Task: estimate the DFT-PBEsol result for the (10-10) surface plane of Ti5Ta (No. 189) (slab thickness = 17.4 Å).
Answer: vacuum work function 3.27 eV

Task: estimate the DFT-PBEsol result for the (11-20) surface of VCo2Si3 (R3m) (5.6 Å film).
Answer: vacuum work function 4.68 eV

Q: What does DFT-HSE06 give for the (10-10) surface plane of NbNi2 (No. 194) (slab thickness = 12.3 Å)?
A: The vacuum work function is 4.10 eV.

Task: estimate the DFT-HSE06 result for Nb substituting for Ta in a sheet of Hf2TaSSe5 (1 in 5) (remark: doubtful).
Answer: vacuum work function 4.93 eV

Q: What does WC give for a (001)-cut slab of Fe3Co4 (~10 Å thick ({100} of the parent cubic lattice), outermost Co replaced by Pd)?
A: The vacuum work function is 4.77 eV.

Task: estimate the DFT (LDA) result for a sheet of Ti2Sn3SSe9 (Cm) (1 layer) (remark: doubtful).
Answer: vacuum work function 5.97 eV

Task: estimate the PBEsol+SOC result for the (1 0 0) surface plane of uranium oxide selenide (UOSe) (No. 129) (slab thickness = 7.6 Å) (remark: doubtful).
Answer: vacuum work function 4.09 eV

Q: What does DFT (LDA) give for the (100) surface of Mo2CoNi (I4/mmm) (7.4 Å film)?
A: The vacuum work function is 4.71 eV.

Q: What does r2SCAN+rVV10 give for substitutional Sb on the Hf site (next to 6 Se) in a sheet of ordered Hf0.6Zr0.4S0.8Se1.2 (1 in every 6 substituted) (remark: doubtful)?
A: The vacuum work function is 6.01 eV.

Task: estimate the rev-vdW-DF2 result for the (1 0 1) surface plane of La2Rh2Pd (No. 127) (slab thickness = 12.0 Å).
Answer: vacuum work function 3.05 eV

Task: estimate the DFT-HSE06 result for a sheet of GaAl3N3Sb (remark: doubtful).
Answer: vacuum work function 4.60 eV

Q: What does SOGGA give for the (0 0 1) surface plane of CaCu4P2 (No. 136) (slab thickness = 5.6 Å)?
A: The vacuum work function is 4.15 eV.

Q: What does OFR2 give for a (11-20)-cut slab of SrAu2Ga2Sn (≈9 Å thick, Au → Cd substitution at the outermost Au sites)?
A: The vacuum work function is 3.68 eV.

Task: estimate the WC result for a (110)-cut slab of ScAuAg (≈7 Å thick, Ag → Cd substitution at the outermost Ag sites).
Answer: vacuum work function 4.29 eV

Task: estimate the HSEsol result for the (11-20) surface plane of ordered Ba0.75Sr0.25 (No. 187) (slab thickness = 6.4 Å).
Answer: vacuum work function 2.38 eV

Q: What does DFT-PBEsol give for the (11-20) surface plane of MgTi4InN2 (No. 187) (slab thickness = 6.1 Å)?
A: The vacuum work function is 3.39 eV.